Within r2SCANh, Sr8Bi11TaO38 [P2] is found to have an energy of formation of -1.69 eV per atom.
Ru2Rh [Cmcm] was studied in DFT-r2SCAN, where its density equals 12.45 g/cm³, its energy above competing phases equals -3 meV/atom, its cohesive energy equals 6.02 eV/atom and its states at Fermi level equals 0.78 per eV per atom.
NaLiBeF4 [Pnma] was studied in DFT-r2SCAN, where its elongation of the equilibrium shape equals 1.09, its flatness of the equilibrium shape equals 1.11, its share of the equilibrium shape on its main form of face equals 39 %, its mean surface energy of the equilibrium shape equals 0.49 J/m², its formation energy of a 5 nm particle equals -3.251 eV per atom and its sphericity of the equilibrium shape equals 0.919.
W2CuAl5 [P4/mmm] was studied in DFT-r2SCAN, where its net moment equals 0.00 μB per atom.
Hydrogen in an interstitial position in HoSeBr [Pmmn] was studied in r2SCAN+rVV10, against HSE06's band edges (remark: 4f levels left out), where its defect's deepest level, from the nearer band edge equals 1.41 eV, its defect's donor level, below the conduction-band bottom equals 1.41 eV, its defect's acceptor level, above the valence-band top equals 1.76 eV and its formation energy of interstitial H⁺ at the valence-band top equals 0.23 eV.
A (131) slab of Sc6SiSe5 [C2/m] was studied in DFT-r2SCAN, where its adsorption energy of whole H2 in r2SCAN equals -0.22 eV.
Within DFT-r2SCAN, Y2NS [R-3m] is found to have an energy of formation of -2.10 eV per atom.
Within DFT-PBEsol, a (02-21) slab of PtGe64 [R-3m] is found to have a surface energy of 0.94 J/m².
Within DFT-HSE06, CaSnN2 [Pna21] is found to have a volume of 16.4 Å³ per atom.
Within r2SCAN+rVV10, Sc2Ge2O7 [Fd-3m] is found to have a density of 5.22 g/cm³, an energy above competing phases of -29 meV/atom and a cohesive energy of 6.14 eV/atom.
MgMn2Ni9 [P4/mmm] was studied in DFT-r2SCAN, where its density equals 8.09 g/cm³, its energy above competing phases equals 38 meV/atom, its cohesive energy equals 4.31 eV/atom and its states at Fermi level equals 0.54 per eV per atom.
Within DFT-r2SCAN, a (011) slab of silver metasilicate [P212121] is found to have a surface energy of 0.69 J/m².